Simulation summary

[DFT-PBEsol] ScInZnSe3 in Cmcm, +1% biaxial strain in the (010) plane: calculated band gap = 1.03 eV
[rSCAN] KIrSe2 in R-3m (remark: doubtful: it includes the strain energy of another functional's geometry): formation energy = -0.76 eV/atom
[hybrid DFT (HSE06)] Cd2HgBe2S5 in R3m: volume = 20.8 Å³/atom
[DFT (r2SCAN)] ordered Ag2ZrSe1.5S1.5 in Cm: volume = 23.1 Å³/atom